First-principles data

When Mo on Si's site in diamond cubic Si (space group Fd-3m) (charge 0, spin 1, about Td symmetry) is calculated with PBEsol on HSE06 geometries, the integrated spin density summed over all Mo sites is 1.54 electrons and the integrated spin density summed over all Si sites is 0.46 electrons.